Calculated properties

Calculations on Li2AgThCl8 (space group P-1) with HSE06 hybrid DFT yield a computed direct gap E_g^dir of 1.60 eV and a computed band gap with SOC of 1.56 eV.